Calculated properties

With DFT-r2SCAN, we obtain for a Zn atom (bonded to 3 O; to 4 O without the defect; 1.93 Å from the defect) at an O vacancy (charge 0; the missing O was bonded to 2 Ga and 2 Zn; nearest metals Ga at 1.5 Å, Zn at 1.8 Å, Zn at 1.9 Å, Ga at 2.4 Å and Zn at 3.5 Å) in amorphous InGaZnO4 (cooled at 3 K/ps) (remark: not checked against measurements; a learned potential made the glass; with the core hole its sign may differ) an initial-state Zn 1s core-level binding energy shift relative to the Zn average in the defect-free film of 0.52 eV and a defect-induced initial-state shift in the Zn 1s binding energy of the same atom of 0.59 eV.